Simulation summary

Mg2SiO4 [Fd-3m]
functional: r2SCAN
density: 3.57 g/cm³
energy above competing phases: 55 meV/atom
cohesive energy: 5.80 eV/atom
experiment: density 3.559 g/cm³ (ringwoodite (γ), single crystal)

Mg2SeS [P63/mmc]
functional: r2SCAN
density: 3.50 g/cm³
energy above competing phases: 23 meV/atom
cohesive energy: 3.78 eV/atom

NaLa2TaO6 [P2_1/c]
functional: r2SCAN
density: 6.91 g/cm³
energy above competing phases: -5 meV/atom
cohesive energy: 6.75 eV/atom

sodium orthotantalate [I-43m]
functional: r2SCAN
density: 5.41 g/cm³
energy above competing phases: 6 meV/atom
cohesive energy: 5.33 eV/atom

Sc4Hf2N5 [C2/m]
functional: r2SCAN
density: 7.28 g/cm³
energy above competing phases: 41 meV/atom
cohesive energy: 6.75 eV/atom
states at Fermi level: 0.30 per eV per atom

Mg2In3Te4 [P-3m1]
functional: r2SCAN+rVV10
density: 5.51 g/cm³
energy above competing phases: 63 meV/atom
cohesive energy: 2.99 eV/atom
states at Fermi level: 0.09 per eV per atom

Sr7Cu16MnO24 [P1]
functional: r2SCAN+U
density: 5.51 g/cm³

Hf2Co3Ni [R-3m]
functional: r2SCAN
density: 12.01 g/cm³
energy above competing phases: 39 meV/atom
cohesive energy: 5.58 eV/atom
states at Fermi level: 0.70 per eV per atom

Th3AsN3 [P4_2/mnm]
functional: r2SCAN
density: 9.28 g/cm³
energy above competing phases: -11 meV/atom
cohesive energy: 6.82 eV/atom

La4Ga6O15 [Ima2]
functional: r2SCAN
density: 5.94 g/cm³
energy above competing phases: 12 meV/atom
cohesive energy: 5.79 eV/atom

KBa7V4O16TeI [P1]
functional: r2SCAN
density: 4.42 g/cm³
energy above competing phases: 66 meV/atom
cohesive energy: 5.67 eV/atom

Ta8Ni32Zn8C [R3m], treated as non-magnetic
functional: r2SCAN
density: 10.99 g/cm³
cohesive energy: 4.90 eV/atom
states at Fermi level: 0.799 per eV per atom

Ti6Sn2O [P-3m1]
functional: r2SCAN
density: 6.20 g/cm³
energy above competing phases: -26 meV/atom
cohesive energy: 5.11 eV/atom
states at Fermi level: 0.75 per eV per atom

ordered Sn0.75Ge0.25 [I-42d]
functional: r2SCAN
density: 5.56 g/cm³
energy above competing phases: 24 meV/atom
states at Fermi level: 0.01 per eV per atom

V4Mo3Tc [I4/mmm]
functional: r2SCAN
density: 8.68 g/cm³
energy above competing phases: 11 meV/atom
cohesive energy: 5.45 eV/atom
states at Fermi level: 0.54 per eV per atom

Ag2Al3C [P-3m1]
functional: r2SCAN
density: 5.83 g/cm³
energy above competing phases: 119 meV/atom
cohesive energy: 4.02 eV/atom
states at Fermi level: 0.25 per eV per atom